First-principles data

Mn3 S3 Se2 Sn2 (R3m) (at the lattice parameters of Sn2Cd3S3Se2) was studied in PBEsol, where its average nearest-neighbor distance equals 2.567 Å and its mean bond length between the Mn site and its 4 nearest neighbours equals 2.522 Å. Ba1 Cd1 Cu2 P2 (P-3m1) (at the lattice parameters of BaMgCu2P2) was studied in r2SCAN, where its average nearest-neighbor distance equals 2.570 Å and its mean bond length between the Cd site and its 12 nearest neighbours equals 2.843 Å. Within PBEsol, La2AgAs2O (C2/m) (on the lattice of La2AgP2O) is found to have an average nearest-neighbor distance of 2.420 Å and a mean bond length between the As site and its 2 nearest neighbours of 2.463 Å. C3 P2 Ta5 (R-3m) (+3% [0001] uniaxial strain, lateral dimensions fixed) was studied in r2SCAN, where its average nearest-neighbor distance equals 2.311 Å, its minimum first-shell coordination distance d_min of P equals 2.581 Å and its distance from P to its farthest first-shell neighbor equals 2.591 Å. Within HSE06, Ag2GeS3 (Cmc21) (-3.6% uniaxial strain along [010], other dimensions held) is found to have an average nearest-neighbor distance of 2.291 Å, a minimum first-shell coordination distance d_min of Ag of 2.505 Å and a distance from Ag to its farthest first-shell neighbor of 2.562 Å. B3 Cr5 (I4/mcm) ([001], [100] shear strain component = +1.12%) was studied in r2SCAN, where its average nearest-neighbor distance equals 2.073 Å, its minimum first-shell coordination distance d_min of Cr equals 2.137 Å and its distance from Cr to its farthest first-shell neighbor equals 2.263 Å. Within r2SCAN, Ca2 Mg5 Si3 (P4mm) (at the lattice parameters of Sr2Mg5Si3) is found to have an average nearest-neighbor distance of 2.785 Å and a mean first-shell distance at the Ca site of 3.490 Å. scheelite-type KTcO4 (I41/a) (+1.6% biaxial strain in the (001) plane, other dimensions held) was studied in PBEsol, where its average nearest-neighbor distance equals 1.895 Å, its minimum first-shell coordination distance d_min of O equals 1.714 Å and its distance from O to its farthest first-shell neighbor equals 1.714 Å.